optB88-vdW//r2SCAN+rVV10 run on clean Ru(0001) surface, reaction C8H10N* + H2O → PhNMe2 + OH* at a full inhibitor layer of N,N-dimethylaniline (bound by PhNMe2 → C8H10N* + ½ H2; 1.9 per nm²), 1.57 nm² of surface per supercell (remark: r2SCAN+rVV10 missed its lab check on layers' densities and losses) finished: reaction energy (from the separated reactants to the adsorbed products) = -0.59 eV, reaction energy (from the separated reactants to the separated products) = 1.01 eV, desorption energy of the gaseous product = 1.60 eV
transition-state theory on rev-vdW-DF2//r2SCAN+rVV10 run on clean Cu(111) surface, HfCl4 adsorbed on a full inhibitor layer of methanesulfonic acid (bound by MeSO3H → CH3SO3* + ½ H2; 5.4 per nm²), surface cell area 1.48 nm², p = 10 Pa (remark: not checked against measurements; the reference layer relaxed to a lower form; with estimated vibrations) finished: log10 of the equilibrium fractional coverage by the intact molecule, ignoring reactions (250 °C) = -4.6
transition-state theory on r2SCAN+rVV10 run on a-SiO2 slab with 4.1 surface OH per nm², reaction [C6H6O3P]* + Ru(tmm)(CO)3 → [C6H6O3P]Ru(tmm)(CO)2* + CO (Ru(tmm)(CO)3 = tricarbonyl(trimethylenemethane)ruthenium) at a full inhibitor layer of phenylphosphonic acid (bound by PhPO3H2 + OH* → PC6H6O3* + H2O; 3.4 per nm²), less one molecule per cell,, surface cell area 1.45 nm², p = 10 Pa (remark: not checked against measurements; an unconfirmed saddle; one patch of a glass that a learned potential made; the slab has a lower form; with estimated vibrations) finished: log10 of the net rate per site in s⁻¹, ignoring competing reactions (150 °C) = -12.1, log10 of the net rate per site in s⁻¹, ignoring competing reactions (250 °C) = -9.9, log10 of the net rate per site in s⁻¹, ignoring competing reactions (350 °C) = -8.3
r2SCAN+rVV10 run on HfO2(-111) (monoclinic, hydroxylated, terminal OH 2.3/nm², bridging OH 2.3/nm²), reaction O-H* + HfCl4 → O-HfCl3* + HCl at a full inhibitor layer of butanethiol (bound by BuSH + OH* → C4H9S* + H2O; 3.8 per nm²), less one molecule per cell,, 1.31 nm² of surface per supercell (remark: not checked against measurements) finished: reaction energy (from the separated reactants to the adsorbed products) = -1.35 eV, reaction energy (from the separated reactants to the separated products) = -0.96 eV
transition-state theory on r2SCAN+rVV10 run on bare TiN(100) slab, reaction [C2H5S]* + Ru(EtCp)2 → EtCp* + [C2H5S]Ru(EtCp) (Ru(EtCp)2 = bis(ethylcyclopentadienyl)ruthenium) at a full inhibitor layer of ethanethiol (bound by EtSH → C2H5S* + ½ H2; 5.0 per nm²), surface cell area 1.78 nm², p = 10 Pa (remark: not checked against measurements; a higher saddle may lie on the way; no saddle was found; other bonds change too; the products lie above the transition state; with estimated vibrations) finished: log10 of the net rate per site in s⁻¹, ignoring competing reactions (150 °C) = -41.6, log10 of the net rate per site in s⁻¹, ignoring competing reactions (250 °C) = -33.0, log10 of the net rate per site in s⁻¹, ignoring competing reactions (350 °C) = -27.2
transition-state theory on r2SCAN+rVV10 run on clean W(110) surface, reaction Hf(NMe2)4 → Hf(NMe2)3* + NMe2* (Hf(NMe2)4 = tetrakis(dimethylamido)hafnium) at a full inhibitor layer of butylsilane (bound by SiH3(nBu) → SiC4H11* + ½ H2; 4.7 per nm²), surface cell area 1.48 nm², p = 10 Pa (remark: not checked against measurements; from a constrained structure, not a true saddle; with estimated vibrations) finished: log10 of the rate constant of the reaction from the adsorbed state in s⁻¹ (250 °C) = -46.0